Calculated properties

r2SCAN shifted to the HSE06 gap predicts that Hf3N4 (C2/m) has a zero-frequency electronic refractive index of 2.81, an ε∞ of 7.89, a RI at 589 nm of 3.10, a Δn (long-wavelength limit) of 0.205, a birefringence Δn at 589 nm of 0.272 and a direct optical absorption onset E_onset at 1 μm⁻¹ of 2.15 eV. HSE06 predicts that ZnNiO(AsO4) (Pnma) has a computed band gap of 1.89 eV. r2SCAN predicts that Sc3Rh5Si2 (P4/mbm) has a wavelength at the reflectance minimum of 510 nm and a reflectance at the local minimum of the reflection spectrum of 39 %. r2SCAN+rVV10 predicts that Bi2Sn3AuSr3 (#189) has a Sr 4d partial density of states at the Fermi level per eV per Sr atom of 0.32, an Au 5d partial density of states at the Fermi level per eV per Au atom of 0.13, a Sn 5s partial density of states at the Fermi level per eV per Sn atom of 0.11, a Sn 5p partial density of states at the Fermi level per eV per Sn atom of 0.50, a Bi 6s partial density of states at the Fermi level per eV per Bi atom of 0.034 and a Bi 6p partial density of states at the Fermi level per eV per Bi atom of 0.48.